First-principles data

Task: estimate the r2SCAN+U result for Ag2Cs3CuF9 (No. 12).
Answer: volume 16.6 Å³/atom

Task: estimate the r2SCAN meta-GGA result for C3Hf8N3P2 (No. 164).
Answer: volume 13.4 Å³/atom

Q: What does r2SCAN meta-GGA give for AgSnZnZr (No. 47)?
A: The volume is 19.1 Å³/atom.

Q: What does r2SCAN meta-GGA give for Mo3PdV4 (No. 123)?
A: The volume is 14.2 Å³/atom.

Task: estimate the r2SCAN+rVV10 result for CdCuRbSe2 (No. 67).
Answer: volume 27.1 Å³/atom

Q: What does r2SCAN+rVV10 give for Cu2MnRb2Te4 (No. 12)?
A: The volume is 29.6 Å³/atom.

Q: What does r2SCAN meta-GGA give for Pt5Te4 (P21/c)?
A: The volume is 21.9 Å³/atom.

Task: estimate the r2SCAN meta-GGA result for KO5TaTi (No. 62).
Answer: volume 14.1 Å³/atom

Q: What does r2SCAN+rVV10 give for Cs2PaBr5F (I4mm)?
A: The volume is 36.4 Å³/atom.

Q: What does r2SCAN+rVV10 give for K4La3PrS8 (No. 166)?
A: The volume is 28.5 Å³/atom.

Task: estimate the r2SCAN meta-GGA result for Ag2Bi (No. 227).
Answer: volume 21.7 Å³/atom

Task: estimate the r2SCAN meta-GGA result for NbRu4Sc3 (No. 139).
Answer: volume 16.1 Å³/atom